Computed values

We ran WC on CaGe2Te3 (Immm, orthorhombic) and found that its hole conductivity effective mass (directional harmonic mean) is 0.112 m0.
When Ba2OTe (P4/nmm) is calculated with optB86b-vdW, the hole conductivity effective mass (directional harmonic mean) is 0.705 m0 and the median energy of optical transitions is 5.223 eV.
We ran MGGAC on AgBiOSe (P4/nmm, tetragonal) and found that its hole conductivity effective mass (directional harmonic mean) is 0.489 m0.
When BeCd7S6Se2 (P3m1, trigonal) is calculated with PBEsol, the hole conductivity effective mass (directional harmonic mean) is 0.386 m0.
When PdS6Br2 (P-1) (-1% uniaxial strain along [001]) is calculated with r2SCAN+rVV10 (remark: doubtful), the hole conductivity effective mass (directional harmonic mean) is 1.272 m0.
When O8TiW2 (P-3m1, trigonal) is calculated with rev-vdW-DF2, the hole conductivity effective mass (directional harmonic mean) is 3.830 m0.
When BrFeN3O3 (P63mc, hexagonal) is calculated with rVV10 (remark: doubtful), the hole conductivity effective mass (directional harmonic mean) is 4.049 m0.
When NaGaO2 (R-3m) (on the lattice of AgGaO2) is calculated with MS2 (remark: doubtful), the hole conductivity effective mass (directional harmonic mean) is 1.234 m0.
We ran MS2 on Mg2SiO4 (P-3m1) and found that its hole conductivity effective mass (directional harmonic mean) is 3.305 m0.
When Cl2GeLa2 (R-3m, rhombohedral) is calculated with LDA (VWN), the hole conductivity effective mass (directional harmonic mean) is 0.811 m0.
We ran LDA on SeS (C2) and found that its hole conductivity effective mass (directional harmonic mean) is 0.874 m0.
We ran r2SCAN+rVV10 on PtSnSe3 (C2/m) (+1.8% shear strain between [100] and [010]) and found that its hole conductivity effective mass (directional harmonic mean) is 0.888 m0, its E(ε) − E(0) is 0.170 meV per atom and its shear stress is 0.116 GPa.